Calculated properties

The (10-10) surface of Zr6Nb3C2N7 (P-6m2) was studied in DFT (r2SCAN), where its specific surface energy equals 2.24 J/m^2.
MnTc3O8 (C222) was studied in DFT (r2SCAN), where its cell volume per atom equals 11.9 Å³ per atom.